{"compound": "zirconium silicate (ZrSiO4)", "space_group": "I4_1/amd", "system": "substitutional Re impurity at the Zr site", "method": "HSE06", "distance from the Re atom to its nearest neighbour, O (charge 0) [Å]": 2.02, "displacement of the Re atom from the lattice site (charge 0) [Å]": 0.35, "distance from the Re atom to its nearest neighbour, O (charge -1) [Å]": 2.07, "displacement of the Re atom from the lattice site (charge -1) [Å]": 0.39, "distance from the Re atom to its nearest neighbour, O (charge -2) [Å]": 2.10, "displacement of the Re atom from the lattice site (charge -2) [Å]": 0.63}